ordered Hf0.5Zr0.5SnTe4, freestanding sheet, -0.75% biaxial strain in its plane; DFT-PBEsol; electronic density of states near the Fermi level (within about 0.2 eV) 0.403 states/eV per atom; E(ε) − E(0) 1.206 meV atom⁻¹; mean in-plane 2D stress (positive = tensile) -0.462 N/m